Calculated properties

Y5Ru2Bi in I4/mcm / r2SCAN / interband ε_2 at 0.5 eV 60 / interband ε_2 at 0.75 eV 42 / interband ε_2 at 1 eV 28 / interband ε_2 at 1.25 eV 26 / interband ε_2 at 1.5 eV 24 / interband ε_2 at 2 eV 20